Sc3GaAl3N7 in R3m, under uniaxial strain of -1% in the [1-100] direction | PBEsol | calculated lowest direct bandgap 1.770 eV
PbCu2O3 in Cmmm | PBEsol | volume per atom 13.5 Å^3/atom
Ti3Ni5Al2 in P4/mmm | r2SCAN | volume per atom 12.8 Å^3/atom
Sr2CrTaO6 in I4/m | evGW0@r²SCAN (remark: not the ground state) | optical absorption threshold at 10 per micron 5.500 eV | reflectance (589 nm) 12.65 % | RI at 589 nm 2.104 | 589 nm extinction coefficient 0.000 | RI at 193 nm 2.490 | 193 nm extinction coefficient 0.656
magnesium carbodiimide in R-3m, under uniaxial strain of -2% in the [0001] direction | HSE06 | strain averaged over the two transverse directions 0.649 %
Rh7Zn in Fm-3m | HSE06 (remark: without LO-TO splitting) | highest phonon wavenumber at q = 0 (without LO–TO splitting) 258 cm⁻¹
W6Co6C in Fd-3m | PBE | calculated k-mesh bandgap (can be wider than the actual bandgap, values under 0.1 eV given as 0) 0.00 eV
Zr6RuSi2 in P-62m | r2SCAN | volume per atom 19.7 Å^3/atom